DFT results

Compound, Symmetry, Case, Functional, Remark, Result
"tetragonal (P42/nmc) ZrO2 with Gd on 12.5% of the cation sites, Ti on 6.25% of the cation sites and compensating vacancies on 3.12% of the O sites", -, "stress-free, one quasi-random Zr26Gd4Ti2O62 cell", GGA-PBEsol, "not checked against measurements; the tetragonal cell is distorted, and is tetragonal only on average; the cell is held, and may deform if free", mean optical permittivity 5.48
non-crystalline SiO₂ with 4.1 surface OH groups per square nanometer, -, "reaction O-[C3H9Si]* + Hf(NEtMe)4 → O-Hf(NEtMe)3* + [C3H9Si]NEtMe (Hf(NEtMe)4 = tetrakis(ethylmethylamido)hafnium) at a full inhibitor layer of (dimethylamino)trimethylsilane (bound by SiMe3(NMe2) + H* → SiC3H9* + C2H7N; 2.8 per nm²), 1.45 nm² supercell", ωB97M-V//r2SCAN+rVV10, "not checked against measurements; a higher saddle may lie on the way; from a constrained structure, not a true saddle; one patch of a glass that a learned potential made; the slab has a lower form", transition-state energy (relative to the separated reactants) 1.60 eV; activation barrier (from the adsorbed state) 2.49 eV
gaseous Si(OEt), -, name: ethoxosilicon, ωB97M-V//ωB97X-D3(BJ), -, Si 3p share of the orbital emptied by vertical ionization 91 %; O 2p share of the orbital emptied by vertical ionization 4 %; root-mean-square radius of the orbital emptied by vertical ionization 1.7 Å
F_O at the 180° domain wall on (010) in polar orthorhombic HfO₂ (space group Pca2_1), -, "defect of charge +1 at the 4-coordinated O site (0.25, 0.25, 0.25) in paraelectric parent coordinates, one per 53 Å² of Pbca-like wall, tetragonal pattern inverted, polar layers unshifted, oxygen traversing the cation plane as the wall advances", r2SCAN+rVV10, not checked against measurements, barrier for the same area of wall without the defect 0.826 eV
WSi2, I4/mmm, "C11b structure, in uniaxial strain normal to (100), lateral lattice held", GGA-PBEsol, past the first instability in r2SCAN, true tensile stress (at 18% tensile strain) 43.4 GPa; true tensile stress (at 21% tensile strain) 43.8 GPa; true tensile stress (at 24% tensile strain) 43.6 GPa; true tensile stress (at 27% tensile strain) 43.1 GPa; true tensile stress (at 30% tensile strain) 42.6 GPa
"NH₂/NH-terminated amorphous Si₃N₄ (4.3 NH₂/nm², 4.3 NH/nm²)", -, "bis(acetylacetonato)dioxomolybdenum adsorbed on a full inhibitor layer of acetic acid (bound by AcOH + NH2* → C2H3O2* + NH3; 4.3 per nm²), 1.16 nm² supercell", HSE06-D3(BJ)//r2SCAN+rVV10, not checked against measurements; one patch of a glass that a learned potential made; the slab has a lower form, molecular adsorption energy (negative if bound) -1.10 eV
"aqueous Si(OH)₂F-CH₂SiH₃ + F⁻ reaction (Si-C cleavage, SiC or SiCO cluster model)", -, "with 3 extra explicit water molecules and 1 M etchant, via an associative route", ωB97M-V/SMD//B3LYP-D4, this method missed its lab check; the change with temperature is unreliable, "Gibbs energy barrier at 80 °C (largest rise from the reactants or any minimum reached first) 155.1 kJ/mol; log10 of the Eyring rate per bond in s⁻¹ (80 °C, 1 mol/L of etchant) -10.1"
reaction Si(CH3)3(N(C(CH3)(NCH3))(CH3))* → Si(CH3)2(N(C(CH3)(NCH3))(CH3))* + CH3* on Ru(0001), -, -, harmonic transition-state theory on rev-vdW-DF2, this method missed its lab check on barriers, "log10 of the forward rate constant in s⁻¹ (200 °C) 6.6; log10 of the forward rate constant in s⁻¹ (300 °C) 7.6; log10 of the forward rate constant in s⁻¹ (400 °C) 8.2; log10 of the backward rate constant in s⁻¹ (300 °C, per site at unit coverages) -3.4; log10 of the reaction probability per collision from the gas (300 °C) 0.0"